Computed values

## H-covered Si(100)-p(2×1) with all dimers doubly occupied (one H per dimer Si), C atom (in C2H5O; bonded to 3 H and C) of reacted MeCHO (turned into C2H5O (with H from the slab, on Si)), areal coverage of 0.85 per square nanometer
r²SCAN ΔSCF on r²SCAN+rVV10 geometries results
remark: other products may be lower
EB(C 1s) (adsorbate-free surface E_vac = 0, calibrated to one experimental line): 289.66 eV

## Al2O3 (amorphous, 7.2 surface F per nm²), C atom (bonded to 3 H and C; C-C 1.53 Å) of intact adsorbed AlEt3, areal coverage of 0.90 per square nanometer
PBEsol ΔSCF on r²SCAN+rVV10 geometries results
remark: its lab check passed, but had no case like this; one small patch, and a learned potential made the glass; the surface is metastable, as it has a lower form; partly dissociated, with a bond stretched by over 18%; a bond of the surface opens
EB(C 1s) (adsorbate-free surface E_vac = 0, calibrated to one experimental line): 290.93 eV

## adsorbate-free W (110) facet, C atom (bonded to 3 H and N; one of 2 alike) of intact adsorbed 1,3-dimethylimidazol-2-ylidene, areal coverage of 0.88 per square nanometer
RPBE ΔSCF on r²SCAN+rVV10 geometries results
remark: its lab check passed, but had no case like this
binding energy Eb of the carbon 1s level with respect to the Fermi energy after calibration to one experimental line: 286.07 eV

## α-cristobalite SiO2(101) with 4.9 single silanols per nm², C atom (in C3H10N, which has no bond to the surface; bonded to 2 H, N and C) of reacted HNEtMe (turned into C3H10N (with H from the slab, with no bond to the surface)), coverage 0.61 per nm²
r²SCAN ΔSCF on r²SCAN+rVV10 geometries results
remark: its lab check passed, but had no case like this; other products may be lower
EB(C 1s) (adsorbate-free surface E_vac = 0, calibrated to one experimental line): 292.11 eV